First-principles data

compound  system  functional  remark  result
SiH3 adsorbed on Si-terminated IrSi(011) (axes b < a < c) precovered with 5.1 F per nm²  lateral cell area: 1.57 nm²  r2SCAN+rVV10//rev-vdW-DF2  the same calculation in rev-vdW-DF2 missed its lab check on clean surfaces  formation energy (reference species: SiH4(g), H2(g)) -1.84 eV
HCOO on Ru(0001) with 3.1 Me-amd nm⁻² preadsorbed  1.59 nm² cell, Me-amd: N,N'-dimethylacetamidinate  rev-vdW-DF2  this method missed its lab check on clean surfaces  formation energy w.r.t. H2O(g) + CH4(g) + H2(g) 0.97 eV
cyclic adsorbate cyclo[CCCHCH(O)CH] on a Rh(100) slab  -  optB88-vdW//rev-vdW-DF2  the same calculation in rev-vdW-DF2 missed its lab check  formation energy w.r.t. H2O(g) + CH4(g) + H2(g) 5.86 eV
interstitial O in amorphous InGaZnO4  at a site where it rests at charge 0 as a peroxide ion, with O bonded to Ga at 1.87 Å, Zn at 2.24 Å, and O bonded to Zn at 2.02 Å, Zn at 2.17 Å, In at 2.31 Å, Fermi level at the conduction band minimum, against ½O2  HSE06  a learned potential made the glass; not checked against measurements, and a related check on crystals missed; one site in one model; includes a lasting rearrangement of the glass  ΔE_f (charge 0) 1.06 eV
cyclic adsorbate cyclo[CH(CH3)CH2N(CH3)2SiHO] on a Ni(111) slab  -  RPBE//rev-vdW-DF2  the same calculation in rev-vdW-DF2 missed its lab check  formation energy, gas references CH4, NH3, SiH4, H2O and H2 4.13 eV
oxygen vacancy near the a-HfO2/a-Al2O3 interface  layer: amorphous Al2O3, distance from interface 1: 5.0 Å, bonded atoms: 3 Al, Fermi level: VBM of a-HfO2, reference: O2 molecules  r2SCAN  one site in one model; includes a wider rearrangement of the stack; a lower state of another sort isn't counted; not converged with the cell's size; an unsure charge correction; a lower structure may be missing; not checked against measurements  ΔE_f, charge state +2 1.55 eV
interstitial O in amorphous In-Ga-Zn oxide (In:Ga:Zn = 4:2:3)  at a site where it rests at charge 0 as a peroxide ion, with O bonded to In at 2.14 Å, In at 2.25 Å, In at 2.34 Å, and O bonded to In at 2.15 Å, Fermi level at the conduction band minimum, against ½O2  r2SCAN  a learned potential made the glass; not checked against measurements, and a related check on crystals missed; one site in one model; includes a lasting rearrangement of the glass  ΔE_f (charge -2) -0.12 eV
interstitial oxygen near the interface between amorphous Al2O3 and the underlying amorphous In3GaZn2O8  0.3 Å into the amorphous Al2O3 from interface 1, bonded to 3 Al at charge 0, bonded to 3 Al + 1 In at charge -2, Fermi level at the VBM of amorphous In3GaZn2O8, against O2 molecules  r2SCAN  one site in one model; the defect moves or rebonds away from this site; not checked against measurements  ΔE_f, charge state 0 0.95 eV